DFT results

- V2Ti2S5Se3 (space group Pm, no. 6): rev-vdW-DF2 ρ_calc 4.376 g/cc, mean distance to the closest neighbouring atom 2.403 angstrom, lattice parameter a 5.772 angstrom, b 3.325 angstrom, length of lattice vector c 11.76 angstrom, conventional unit-cell parameter β 90.37 °
- RbNbO3 (space group R3m, no. 160), keeping the KNbO3 lattice: HSE06 mean distance to the closest neighbouring atom 2.053 angstrom, Rb-site bond length averaged over the 12 nearest neighbours 2.842 angstrom